Computed values

crystal, system, functional, remark, Gibbs free energy of reaction at 700 K and 1 bar [kJ mol⁻¹]
gas-phase reaction Co(Me-amd)3 → Co(Me-amd)2 + Me-amd, "Me-amd: N,N'-dimethylacetamidinato", ωB97M-V//PBE0-D3(BJ), not checked against measurements; the functionals disagree widely; a ground state's spin is unsure, 2
gas-phase reaction BH3(py) → BH3 + pyridine, py: pyridine, ωB97M-V//PBE0-D3(BJ), this method missed its lab check, 33
gas-phase reaction Mo(PF3)6 → Mo(PF3)5 + PF3, -, ωB97M-V//PBE0-D3(BJ), this method missed its lab check, 28
the gas-phase reaction Nb(CF3)Cl4 → NbCl4 + CF3, -, ωB97M-V//PBE0-D3(BJ), not checked against measurements, 5